DFT results

When BCl3 on the bare p(2×2)-reconstructed Si(100) surface with buckled dimers (coverage 0.85 × 10¹⁴ cm⁻², molecular state) is calculated with HSE06-D3//r2SCAN+rVV10 (remark: the same calculation in r2SCAN+rVV10 missed its lab check; at best metastable, as a reacted form is lower in r2SCAN+rVV10), the adsorbate binding energy E_b (more negative = stronger binding) is -1.25 eV.

We ran rev-vdW-DF2 on Ru(acac)3 adsorbed on Ru(0001) precovered with 15.7 Si per nm² (1.59 nm² cell, acac: acetylacetonate) (remark: this method missed its lab check on clean surfaces; the search may have missed a lower arrangement of the layer) and found that its adsorption energy ΔE_ads (exothermic negative) is -1.01 eV.